metathesis reaction BCl2CH2CH3 + Zn(C2H5)2 → BCl(CH2CH3)2 + Zn(C2H5)Cl in the gas phase | PW6B95-D3(BJ)//ωB97X-D3(BJ) (remark: not checked against measurements) | activation enthalpy ΔH‡ at 298 K for the singlet pathway from isolated reactants 3.8 kJ/mol
a-In–Ga–Zn–O with cation ratio In:Ga:Zn = 10:1:1, O atom (bonded to 4 In at 2.04 to 2.24 Å), pristine, quenched model 6 | HSE06 on r2SCAN geometries (remark: such values missed their lab check; a learned potential made the glass) | ¹⁷O quadrupolar coupling constant C_Q -1.52 MHz